compound & symmetry & functional & E_form [eV/atom] \\
\hline
Pd5Mn & Cmmm & DFT-PBEsol & -0.1 \\